Simulation summary

formula, symmetry, case, functional, remark, result
Nb2O5, P1, "F substitutional on O, Wyckoff site 1a, x = 0.86, y = 0.31, z = 0.41", r2SCAN with HSE06 band edges, further charges may be stable, unpaired-electron count n_unp at a net charge of +1 0.00; unpaired-electron count n_unp at a net charge of 0 1
AlPS4, P-42c, Si substitutional on Al, r2SCAN+rVV10 with HSE06 band edges, -, emission bandwidth at room temperature for hole capture by a center of charge 0 0.60 eV
CaGe(PO4)2(1 0 0) slab, C2/c, "terminated by a half layer of Ca, with O beneath", DFT (r2SCAN), -, perpendicular relaxation of the outermost calcium atoms away from the slab's central plane -0.34 Å
YRu2P2, I4/mmm, -, DFT (r2SCAN), -, ΔEf -1.13 eV atom⁻¹
BiZn2VO6, P-1, "Cr substitutional on Zn, site multiplicity 2, Wyckoff letter i, coordinates 0.28, 0.39, 0.67", r2SCAN with HSE06 band edges, -, unpaired-electron count n_unp at a net charge of +4 0.00; unpaired-electron count n_unp at a net charge of +3 1; unpaired-electron count n_unp at a net charge of +2 2; unpaired-electron count n_unp at a net charge of +1 3; unpaired-electron count n_unp at a net charge of 0 4; unpaired-electron count n_unp at a net charge of -1 5
LiMg2RuH7, P63/mmc, Tb on Li's site, r2SCAN with HSE06 band edges, further charges may be stable, emission bandwidth at room temperature for hole capture by a center of charge +1 0.54 eV
CaFe2O(BO3)2(0001) slab, R32, "terminated by a half layer of Ca, with O3B beneath", r2SCAN+U, -, perpendicular relaxation of the outermost calcium atoms away from the slab's central plane -0.83 Å
AgHg2InSe4, I-42m, -, r2SCAN+rVV10, -, volume per atom 28.3 A^3/atom